Computed values

Task: estimate the WC result for the Co-Ru compound CoRu$_{3}$ (Pm$\bar{3}$m, No. 221) (remark: doubtful: it includes the strain energy of another functional's geometry).
Answer: alloy formation energy referenced to the Fm$\bar{3}$m phases of cobalt and ruthenium 50.66 meV per atom